Calculated properties

## B on Si's site with added H near the interface of nitrided SiO2 on 4H-SiC(11-20), 1.9 Å into the 4H-SiC from interface 1
HISS results
remark: one site in one model; the same calculation in HSE06 missed its lab check
transition level above valence band of 4H-SiC (+1/0): 0.03 eV

## O vacancy with added 2 H near the interface of Al2O3 on 4H-SiC(0001), a-Al2O3, 0.8 Å from interface 1 with the Si-terminated (0001) face of 4H-SiC
HISS results
remark: one site in one model; the passivant doesn't stay bonded at the defect; the same calculation in HSE06 missed its lab check
transition level above valence band of 4H-SiC (+4/+2): 0.25 eV